Calculated properties

Crystal & Space group & Functional & Result \\
\hline
RhSeBr & C2/m, no. 12 & r2SCAN+rVV10 & ⟨V_Bader⟩(Rh) 15.6 Å³; ⟨V_Bader⟩(Se) 24.6 Å³; ⟨V_Bader⟩(Br) 27.3 Å³ \\
Cr2Y2O7 & I41/a, no. 88 & r2SCAN+U & ⟨V_Bader⟩(Y) 11.9 Å³; ⟨V_Bader⟩(Cr) 6.9 Å³; ⟨V_Bader⟩(O) 12.2 Å³ \\
Al2Cu4MnTi & P4/mmm, no. 123 & r²SCAN & ⟨V_Bader⟩(Ti) 10.0 Å³; ⟨V_Bader⟩(Mn) 11.8 Å³; ⟨V_Bader⟩(Cu) 16.5 Å³; ⟨V_Bader⟩(Al) 8.9 Å³ \\
Ag5Ba2Ge3 & P-4m2, no. 115 & r²SCAN & ⟨V_Bader⟩(Ba) 27.0 Å³; ⟨V_Bader⟩(Ag) 23.4 Å³; ⟨V_Bader⟩(Ge) 23.1 Å³ \\